r²SCAN run on RbKCaH4 [I4mm], neutral K vacancy, 35-atom cell, from the pure elements finished: E_form = 3.66 eV
SevenNet-0+D3(BJ) (machine-learned potential) run on Sn2WMoS8 [P3m1, trigonal], neutral S on the Sn site (S_Sn) (site 1 of 2), 36-atom cell, from the pure elements finished: E_form = 1.44 eV
HSE run on RbTlClBr [P4/mmm], neutral Br interstitial, 32-atom cell, from the pure elements (remark: doubtful: it includes the strain energy of another functional's geometry) finished: E_form = 0.83 eV
HSE run on Ba2GeNAs [P21/m, monoclinic], neutral H interstitial (H_i), 40-atom cell, from the pure elements (remark: doubtful: it includes the strain energy of another functional's geometry) finished: E_form = 0.17 eV